DFT results

Calculations on ScSi2TaO8 (I-4m2, tetragonal) with SevenNet-0+D3(BJ) (machine-learned potential) yield a G_Hill of 97.50 GPa, an isotropic Young's modulus in the Voigt–Reuss–Hill (VRH) scheme of 255.0 GPa, an elastic constant C11 of 399.1 GPa, an elastic constant C12 of 88.79 GPa, an elastic constant C13 of 147.0 GPa and an elastic constant C33 of 439.1 GPa.